Computed values

With r2SCAN and r2SCAN+rVV10, we obtain for TiMgAg₂Se₄ (#82) a refractive index n⊥ for polarisation normal to c of 2.754 and a refractive index for light polarized along the c axis of 2.664.